Calculated properties

Crystal & Space group & System & Theory & Remark & Result \\
\hline
the product complex of the gas-phase abstraction TiI4 + SiH3 → TiI3 + SiH3I & - & doublet & ωB97X-D3(BJ) & - & entropy at 298 K and 1 bar relative to the separated reactants -120.8 J/(mol K); total Hirshfeld charge on the first reactant's atoms -0.16 e; net spin population on the first reactant's atoms 0.99 \\
LiF(s) & Fm-3m & etch reaction LiF(s) + PMe3(g) → LiF(PMe3)(g) & HSE06-D3(BJ)//r2SCAN+rVV10 & only r2SCAN+rVV10 has a lab check's verdict & overall reaction energy per atom removed 2.36 eV \\
amorphous ternary oxide containing indium and zinc in a mole ratio of 1 to 5 & - & Zn atom (bonded to 4 O; 3.67 Å from the defect) at an O vacancy holding one H (charge +1; as H on metal; the missing O was bonded to 3 In; nearest metals In at 2.1 Å, In at 2.2 Å, In at 2.9 Å, In at 3.5 Å and Zn at 3.6 Å) & LAK on r2SCAN geometries & such values missed their lab check; a learned potential made the glass & quadrupole coupling C_Q of ⁶⁷Zn 24.0 MHz \\
N(CH$_{3}$)$_{3}$/γ-TiAl(110) (Al-terminated) & - & - & rev-vdW-DF2 & this method missed its lab check on binding energies & harmonic free energy of adsorption at 10 Pa (200 °C) 0.22 eV; harmonic free energy of adsorption at 10 Pa (300 °C) 0.47 eV; harmonic free energy of adsorption at 10 Pa (400 °C) 0.72 eV \\
beta-Si$_{3}$N$_{4}$ & - & Y atom occupying a Si lattice site, net spin 1 μB at charge -2 and 0 μB at charge -3, in a metastable form at charge -2 & HISS & one charge is never the lowest (negative U); such barriers missed their lab check, and real ones can be far lower & classical capture barrier from the configuration-coordinate curves (electron capture at charge -2) 0.17 eV; Marcus capture barrier (electron capture at charge -2) 0.11 eV; Marcus capture barrier (hole capture at charge -3) 1.66 eV \\
gas-phase ion-pair formation e⁻ + SiPh → Si⁺ + Ph⁻ + e⁻ & - & - & r2SCAN-D4//ωB97X-D3(BJ) & not checked against measurements & thermochemical threshold energy at 0 K 10.82 eV \\
gas-phase reaction P(NEt2)3 + H2O → P(NEt2)2(OH) + HNEt2 & - & - & transition-state theory on PBE0-D3(BJ) & not checked against measurements; the barrier from the reactants' complex may be much higher & log10 of the rate per molecule in s⁻¹ under 100 Pa of the co-reactant (200 °C) -12.9; log10 of the rate per molecule in s⁻¹ under 100 Pa of the co-reactant (300 °C) -10.3; log10 of the rate per molecule in s⁻¹ under 100 Pa of the co-reactant (400 °C) -8.5 \\
amorphous ternary oxide containing indium and zinc in a mole ratio of 2 to 1 & - & In atom (bonded to 5 O; 3.50 Å from the defect) (the higher in coupling of 2 such) at interstitial H (charge -1; as H on metal; nearest metals Zn at 1.6 Å, Zn at 1.7 Å, In at 3.0 Å, Zn at 3.3 Å and In at 3.4 Å) & LAK on r2SCAN geometries & such values missed their lab check, which had only other elements; a learned potential made the glass; usually not the lowest form at this charge & quadrupole coupling C_Q of ¹¹⁵In 277 MHz \\
Ir2 cluster adsorbed on clean AlN(10$\bar{1}$0) & - & unreacted with the surface & r2SCAN+rVV10 & this method missed its lab check & energy of the heaped or upright form less the flat-lying form 1.63 eV \\
F/Si(100)-(2×1) with F-Si-Si-F dimers & - & etch step (*Si)SiF3 + Cl2(g) → *SiCl + SiClF3(g) (Cl2 breaking the last Si-Si back bond; once the site has reacted with 2 F2), 1.18 nm² cell & HSE06-D3(BJ)//r2SCAN+rVV10 & its k-points omit Γ, so the gap may be too wide & computed gap of the thin slab with its surface states (before the step) 2.08 eV; highest occupied level of the slab (before the step, relative to vacuum) -7.26 eV; lowest unoccupied level of the slab (before the step, relative to vacuum) -5.17 eV \\
Br⁺ fragment ion production via e⁻ + RuClBr → RuCl + Br⁺ + 2e⁻ in the gas phase & - & - & ωB97M-V//ωB97X-D3(BJ) & not checked against measurements; includes a large, rough spin-orbit shift & thermochemical threshold energy at 0 K 14.88 eV \\
MoSi$_{2}$ & I4/mmm & freestanding (110) thin film (t = 0.23 nm), 1 atomic layer & RPBE on rescaled r2SCAN geometries & - & density of states at the Fermi level 0.738 states/(eV atom) \\
amorphous indium gallium zinc oxide with an atomic ratio of In:Ga:Zn = 3:2:1 & - & O atom (bonded to 3 In and 1 Zn; 2.67 Å from the defect) at an O vacancy holding one H (charge +1; as H on metal; the missing O was bonded to 3 In and 1 Ga; nearest metals In at 1.9 Å, In at 2.2 Å, In at 2.6 Å, Ga at 2.7 Å and In at 3.8 Å) & HSE06 on r2SCAN geometries & such values missed their lab check; a learned potential made the glass & quadrupole coupling C_Q of ¹⁷O 3.43 MHz \\
N on Si's site in free-standing monolayer WSi2N4 & - & - & rev-vdW-DF2 & a further charge may be stable & most stable charge with Fermi level in mid gap -1 e \\
O-vacancy defect near the interface of an amorphous HfO$_{2}$ film on amorphous InGaZn$_{4}$O$_{7}$ & - & 0.2 Å into the amorphous HfO2 from interface 1, at a site bonded to 2 Hf + 1 Zn & DFT-HSE06 & one site in one model; the defect moves or rebonds away from this site & net spin moment (charge state +2) 0.00 μB; shortest distance across the vacancy, Hf-Zn (charge state +2) 3.21 Å \\
substitutional nitrogen impurity (N_O) in amorphous In-Ga-Zn-O of composition In:Ga:Zn = 2:1:3 & - & at an O site originally bonded to Ga at 1.89 Å, In at 2.09 Å, In at 2.19 Å, Fermi level at the conduction band minimum, against ½N2 and ½O2 & DFT-r2SCAN & a learned potential made the glass; not checked against measurements, and a related check on crystals missed; a single hole may be bound too weakly; one site in one model; may include the glass's own relaxation & formation energy (charge 0) 4.42 eV \\
the gas-phase dissociation Zr(GeH3)Cl3 → ZrCl3 + GeH3 & - & - & B2GP-PLYP-D3(BJ)//ωB97X-D3(BJ) & not checked against measurements & bond dissociation energy at 0 K 2.48 eV \\
N–Te pair (neutral atoms, isolated) & - & lowest electronic state found, spin-unrestricted & scalar-relativistic ωB97M-V & unlike r2SCAN's & net number of unpaired spins (1 Å apart) 1 \\
electron-impact ion-pair formation from gas-phase MgI(OH) giving Mg(OH)⁺ and I⁻ & - & - & B2GP-PLYP-D3(BJ)//ωB97X-D3(BJ) & not checked against measurements & thermochemical threshold energy at 0 K 7.97 eV \\
the aqueous half-reaction [Ti(OH)(H2O)5]³⁺ + H⁺ + e⁻ ⇌ [Ti(H2O)6]³⁺ & - & - & r2SCAN-D4/SMD//B3LYP-D4 with no outer waters & the same calculation in ωB97M-V/SMD missed its lab check; the method's mean absolute error on like measurements is 0.26 V & standard reduction potential vs SHE 0.31 V \\
perovskite NaNbO3 & - & stress-free, space group R3c, pseudocubic axes a ≤ b ≤ c & DFT (LDA) & not checked against measurements; functionals give different space groups & mean bond angle at the anions that join octahedra 155.0 degrees; largest deviation of a cell angle from 90° 0.9 degrees \\
OH-terminated amorphous SiO$_{2}$ (4.1 OH nm⁻²) & - & N atom (in C7H11HfN; bonded to 2 C and Hf; accepting an H bond from O) of the adsorbed product of the step O-H* + O-Hf(C5H5)(NMe2)2* → (O)2Hf(C5H5)(NMe2)* + HNMe2 (earlier: HfCp(NMe2)3 binds at O-H and loses NMe2 as HNMe2), coverage 0.69 per nm² & r2SCAN+rVV10 & one small patch, and a learned potential made the glass; the surface is metastable, as it has a lower form; the product may have lower forms & shortest bond length N-C 1.46 Å; longest bond length N-C 1.47 Å; bond length N-Hf 2.07 Å; hydrogen-bond length from H to its acceptor (accepted from O) 1.81 Å; height above the adsorbate-free surface's top heavy atom 1.4 Å \\
gas-phase reaction Te(NEt2)2 → Te(NHEt)(NEt2) + C2H4 & - & - & ωB97M-V//PBE0-D3(BJ) & not checked against measurements & reaction enthalpy at 298 K 74.9 kJ/mol; Gibbs energy of reaction at 298 K and 1 bar 24 kJ/mol; Gibbs energy of reaction at 500 K and 1 bar -12 kJ/mol; Gibbs energy of reaction at 700 K and 1 bar -47 kJ/mol \\
organosilica glass (SiCOH) with Si:CH3 = 3:2 (model composition Si$_{27}$C$_{18}$O$_{45}$H$_{54}$) & - & one H2O molecule, at one cell's lowest site, centred 2.23 Å from the nearest atom of the undisturbed glass, closest contact H to O 1.88 Å & r2SCAN+rVV10 & not checked against measurements; the glass is a bond-switching model & solution energy (from the free gas, negative if bound) -0.52 eV; zero-point correction to the solution energy 0.10 eV \\